Calculated properties

β-Si3N4(0001) at a coverage of 6.0 F nm⁻² plus 6.0 NH nm⁻², ligand transfer F* + AlCl(CH3)2 → CH3* + AlFCl(CH3), which hands CH3 to a top Si atom (originally bonded to 3 N and 1 F), periodic surface cell, 1.50 nm² in area / transition-state theory on RPBE//r²SCAN+rVV10 (remark: r2SCAN+rVV10 missed its lab check on barriers; a higher saddle may lie on the way) / log10 of the reaction rate per free site (s⁻¹) from the gas at 1 Torr and 150 °C -27.5 / log10 of the reaction rate per free site (s⁻¹) from the gas at 1 Torr and 250 °C -22.5 / log10 of the reaction rate per free site (s⁻¹) from the gas at 1 Torr and 350 °C -19.0
amorphous SiO2 with 4.1 F per nm², ligand transfer F* + SnCl4 → Cl* + SnFCl3, which hands Cl to a top Si atom (originally bonded to 3 O and 1 F), 1.45 nm² cell / transition-state theory on HSE06-D3(BJ)//r²SCAN+rVV10 (remark: r2SCAN+rVV10 missed its lab check on barriers; one patch of a glass that a learned potential made; the surface is metastable, as it has a lower form) / log10 of the reaction rate per free site (s⁻¹) from the gas at 1 Torr and 150 °C -12.1 / log10 of the reaction rate per free site (s⁻¹) from the gas at 1 Torr and 250 °C -9.7 / log10 of the reaction rate per free site (s⁻¹) from the gas at 1 Torr and 350 °C -8.1 / log10 of the surface reaction rate constant in s⁻¹ at 150 °C, from the adsorbed state -8.6 / log10 of the surface reaction rate constant in s⁻¹ at 250 °C, from the adsorbed state -4.8 / log10 of the surface reaction rate constant in s⁻¹ at 350 °C, from the adsorbed state -2.2
(110)-oriented germanium in which every top surface atom carries one H atom, etch step (*Ge)(*GeH)2GeH + H2(g) → (*GeH)2GeH2 + *GeH (H2 breaking the Ge-Ge back bond), simulation box with 1.36 nm² in-plane area / transition-state theory on HSE06-D3(BJ)//r²SCAN+rVV10 (remark: r2SCAN+rVV10 missed its lab check on barriers) / log10 of the reaction rate per free site in s⁻¹ from the gas phase at 1 Torr and 25 °C -37.8 / log10 of the reaction rate per free site in s⁻¹ from the gas phase at 1 Torr and 250 °C -19.4 / log10 of the reaction rate per free site in s⁻¹ from the gas phase at 1 Torr and 600 °C -9.6
otherwise H-covered 3C-SiC(001)-2×1, reaction PH3(g) → PH2* + H* (dissociative adsorption) at the two atoms of one dimer (bare Si and bare Si), 1.52 nm² cell / transition-state theory on r²SCAN+rVV10 (remark: this method missed its lab check on barriers) / log10 of the reaction rate per free site in s⁻¹ from the gas at 1 Torr and 1350 °C 4.5 / log10 of the reaction rate per free site in s⁻¹ from the gas at 1 Torr and 1600 °C 4.3 / log10 of the surface reaction rate constant in s⁻¹, starting from the adsorbed state, at 1100 °C 11.4 / log10 of the surface reaction rate constant in s⁻¹, starting from the adsorbed state, at 1350 °C 11.6 / log10 of the surface reaction rate constant in s⁻¹, starting from the adsorbed state, at 1600 °C 11.8
(110)-oriented silicon in which every top surface atom carries one H atom, etch step (*Si)(*SiH)2SiI + I2(g) → (*Si)(*SiH)SiI2 + *SiHI (I2 breaking the Si-Si chain bond), simulation box with 1.25 nm² in-plane area / transition-state theory on HSE06-D3(BJ)//r²SCAN+rVV10 (remark: r2SCAN+rVV10 missed its lab check on barriers; a lower path may exist) / log10 of the reaction rate per free site in s⁻¹ from the gas phase at 1 Torr and 25 °C -28.9 / log10 of the reaction rate per free site in s⁻¹ from the gas phase at 1 Torr and 250 °C -16.0 / log10 of the reaction rate per free site in s⁻¹ from the gas phase at 1 Torr and 600 °C -9.0 / log10 k (k in s⁻¹, reaction from the adsorbed state, 25 °C) -26.7 / log10 k (k in s⁻¹, reaction from the adsorbed state, 250 °C) -10.2 / log10 k (k in s⁻¹, reaction from the adsorbed state, 600 °C) -1.4
AlN(10-10), with one OH on each top Al and one H on each top N, reaction O-H* + Si2Cl6 → O-Si(SiCl3)Cl2* + HCl (first ligand exchange; SiCl3 = trichlorosilyl), 0.93 nm² cell / transition-state theory on r²SCAN+rVV10 (remark: this method missed its lab check on barriers; a barrierless path may exist; a lower path may exist) / log10 of the reaction rate per free site in s⁻¹ from the gas at 1 Torr and 100 °C 1.8 / log10 of the reaction rate per free site in s⁻¹ from the gas at 1 Torr and 200 °C 1.3 / log10 of the reaction rate per free site in s⁻¹ from the gas at 1 Torr and 300 °C 1.0 / log10 of the reaction rate per free site in s⁻¹ from the gas at 1 Torr and 400 °C 0.8 / log10 of the surface reaction rate constant in s⁻¹, starting from the adsorbed state, at 100 °C 6.3 / log10 of the surface reaction rate constant in s⁻¹, starting from the adsorbed state, at 200 °C 7.5
bare α-Al2O3(1-102), etch step CHF3(g) → CHF2 (on 1 Al and 1 O) + F (on 1 Al) (CHF3 breaking its C-F bond), 1.22 nm² cell / transition-state theory on HSE06-D3(BJ)//r²SCAN+rVV10 (remark: not checked against measurements) / log10 of the reaction rate per free site in s⁻¹ from the gas phase at 1 Torr and 25 °C -15.3 / log10 of the reaction rate per free site in s⁻¹ from the gas phase at 1 Torr and 250 °C -8.3 / log10 of the reaction rate per free site in s⁻¹ from the gas phase at 1 Torr and 600 °C -4.3 / log10 k (k in s⁻¹, reaction from the adsorbed state, 25 °C) -13.7 / log10 k (k in s⁻¹, reaction from the adsorbed state, 250 °C) -2.4 / log10 k (k in s⁻¹, reaction from the adsorbed state, 600 °C) 3.7
hydroxylated monoclinic HfO2(-111), with 2.3 terminal OH and 2.3 bridging OH per nm², reaction O-InMe2* + H2O → O-InMe(OH)* + CH4 (co-reactant's ligand exchange; following O-H* + InMe3 → O-InMe2* + CH4; the grafted In is bonded to one O and one OH of the surface), 1.31 nm² cell / transition-state theory on RPBE//r²SCAN+rVV10 (remark: r2SCAN+rVV10 missed its lab check on barriers; a higher saddle may lie on the way; a lower path may exist; the barrier may be largely the molecule's release from another site) / log10 of the reaction rate per free site (s⁻¹) from the gas phase at 1 Torr and 300 °C -1.9 / log10 of the reaction rate per free site (s⁻¹) from the gas phase at 1 Torr and 400 °C -1.4 / base-10 logarithm of the forward reaction rate constant (s⁻¹) from the adsorbed complex at 100 °C -1.6 / base-10 logarithm of the forward reaction rate constant (s⁻¹) from the adsorbed complex at 200 °C 1.4 / base-10 logarithm of the forward reaction rate constant (s⁻¹) from the adsorbed complex at 300 °C 3.3 / base-10 logarithm of the forward reaction rate constant (s⁻¹) from the adsorbed complex at 400 °C 4.6